First-principles data

corundum (alumina), N_O-N_O complex, charge +1, spin 1/2, about C1 symmetry, nucleus: Al with 5 O at 1.85 to 1.97 Å and 1 N at 2.04 Å, 2.04 Å from the atom with the most spin; DD-PBE0 on HSE06 geometries (remark: the isotropic part lacks core polarization); ²⁷Al Fermi contact coupling A_iso: -10.3 MHz; ²⁷Al anisotropic hyperfine constant b (A∥ = a + 2b): 1.60 MHz
wurtzite AlN (P63mc), Cl on N's site, charge +1, spin 1/2, about Cs symmetry, nucleus: Al with 4 N at 1.85 to 1.92 Å, 4.84 Å from the atom with the most spin; HSE06 (remark: the isotropic part lacks core polarization); ²⁷Al Fermi contact coupling A_iso: 22.6 MHz; ²⁷Al anisotropic hyperfine constant b (A∥ = a + 2b): 1.19 MHz